Computed values

| Formula | Symmetry | System | Method | Remark | Result |
|---|---|---|---|---|---|
| (110)-oriented Mo₄Cr₅ surface | I4/mmm, tetragonal | slab thickness = 18.9 Å | DFT (r2SCAN) | - | average nearest-neighbour interatomic distance 2.504 angstrom; film thickness (nucleus to nucleus) 16.75 angstrom; shortest interatomic distance 2.355 angstrom |
| InSiTe₃ | P3̄1m, trigonal | ultrathin sheet, layer number N = 1 | HSE06+D3 | - | average nearest-neighbour interatomic distance 2.563 angstrom; thickness between the outermost atoms 3.772 angstrom; a 7.055 angstrom |
| marcasite-type NiSe2 | Pnnm | (100) surface, 4.8 Å film | DFT (r2SCAN) | - | average nearest-neighbour interatomic distance 2.293 angstrom; film thickness (nucleus to nucleus) 4.291 angstrom; shortest interatomic distance 2.292 angstrom |
| Mn2Pt6Ni | Fmmm | (001) surface, 5.8 Å film | DFT-PBEsol | not the ground state | average nearest-neighbour interatomic distance 2.607 angstrom; film thickness (nucleus to nucleus) 3.946 angstrom; shortest interatomic distance 2.598 angstrom |